{"formula": "Zr-Zn-Al compound Zr₈ZnAl₅", "sg": "Cmmm", "xc": "r2SCAN", "volume [Å³/atom]": 19.6}
{"formula": "tungsten molybdenum oxide (WMoO₆)", "sg": "P6̄", "xc": "r2SCAN+rVV10", "volume [Å³/atom]": 15.0}
{"formula": "ThAgAuInAl", "sg": "P4/nmm", "xc": "r2SCAN", "volume [Å³/atom]": 21.7}
{"formula": "NaY2Al7C7", "sg": "P63/mmc", "xc": "r2SCAN", "volume [Å³/atom]": 12.8}
{"formula": "zirconium lead carbide (Zr₈Pb₃C₇)", "sg": "P3̄m1", "xc": "r2SCAN", "volume [Å³/atom]": 16.4}
{"formula": "Zr-Co-Al compound ZrCoAl₅", "sg": "P4/mmm", "xc": "r2SCAN", "volume [Å³/atom]": 15.9}
{"formula": "niobium sulfide (Nb₂S)", "sg": "P4/nmm", "xc": "r2SCAN+rVV10", "volume [Å³/atom]": 17.2}
{"formula": "Ti₅Ta₂Si₂N₁₀", "sg": "P3̄m1", "xc": "r2SCAN", "volume [Å³/atom]": 10.1}